Calculated properties

formula & case & theory & average AIM (Bader) charge of Zr [e] & average AIM (Bader) charge of O [e] \\
\hline
monoclinic ZrO₂, space group P21/c & in-plane lattice fixed to the polar phase's (001) plane at 0% biaxial strain, most stable orientation of this phase & r2SCAN+rVV10 & 2.68 & -1.34 \\